DFT results

With DFT-HSE06, we obtain for the silicon-lanthanum pair (Si_Hf–La_Hf) in o-HfO2 (Pca21) (charge 0, spin 1/2, about C1 symmetry, nucleus: Hf with 7 O at 2.06 to 2.20 Å, 2.14 Å from the atom with the most spin) (remark: a lower, rearranged state exists; the electron may be partly the host's own; the isotropic part lacks core polarization) a principal component of A(¹⁷⁷Hf) with the smallest absolute value of -13.2 MHz, a ¹⁷⁷Hf A-tensor eigenvalue of intermediate magnitude of -13.8 MHz and a hafnium-177 hyperfine interaction tensor eigenvalue farthest from zero of -15.1 MHz.
With DFT-HSE06, we obtain for the vacancy-tungsten pair (V_Hf–W_Hf) in hafnium zirconium oxide (HfZrO4) (Pc) (polar orthorhombic phase, Hf and Zr in alternate (001) planes, charge -1, spin 1/2, about C1 symmetry, nucleus: Hf with 7 O at 2.02 to 2.29 Å, 3.26 Å from the atom with the most spin) (remark: this charge is never the stable one; the isotropic part lacks core polarization) a principal component of A(¹⁷⁷Hf) with the smallest absolute value of -2.51 MHz, a ¹⁷⁷Hf A-tensor eigenvalue of intermediate magnitude of -2.64 MHz and a hafnium-177 hyperfine interaction tensor eigenvalue farthest from zero of -2.95 MHz.